With rev-vdW-DF2, we obtain for the reaction SiF4* → SiF3* + F* on Mo(110) (remark: the saddle is mainly another motion than the bond's breaking) a Si-F distance in the transition state (breaking bond) of 1.62 Å, a magnitude of the transition state's imaginary frequency (rigid slab) of 81 cm-1, a net Bader charge on the adsorbate in the transition state of -0.36 e and a zero-point correction to the forward barrier of -0.03 eV. Calculations on an In atom (bonded to 5 O at 2.02 to 2.22 Å) in non-crystalline In-Ga oxide of metal composition In:Ga = 3:1 (defect-free quenched configuration #2) with r²SCAN with semicore states (remark: such values missed their lab check, which had only other elements; a learned potential made the glass; the sign means little, as η is near 1) yield a quadrupole coupling C_Q of ¹¹⁵In of 307 MHz.